First-principles data

| compound | theory | remark | result |
|---|---|---|---|
| ZnO doped to 10^16.5 cm⁻³ with lithium, grown at 800 °C in 10^−1 bar of hydrogen with the anion chemical potential a fraction 1 of the way from the anion-poor to the anion-rich limit, and subsequently annealed at 750 °C | Our DFT code (r2SCAN) | hydrogen from H2 or its compound with the anion, whichever gives it the lower chemical potential | Fermi level at 300 K 0.233 eV; acceptor level 0.234 eV; supersaturation -1.44 eV |
| cubic-phase GaN containing 10^17 Mg atoms/cm³ after growth in 10^−2 bar of hydrogen at 1200 °C (anion share 1) | Our DFT code (r2SCAN) | hydrogen from H2 or its compound with the anion, whichever gives it the lower chemical potential | Fermi level at 300 K 0.184 eV |
| crystal of GeO2 grown at anion share 1 and a temperature of 800 °C, with gallium doping of 10^15 per cm³ | VASP (PBEsol with hybrid band edges) | - | Fermi level at 300 K 0.588 eV; acceptor level 0.178 eV; log10 of the compensating charge per cm³ 14.96; log10 of the solubility per cm³ 17.20; supersaturation -0.672 eV |
| crystal of AlN grown at anion share 1 and a temperature of 1400 °C, with magnesium doping of 10^18 per cm³ | Our DFT code (r2SCAN) | - | Fermi level at 300 K 0.208 eV; acceptor level 0.309 eV; supersaturation -0.860 eV |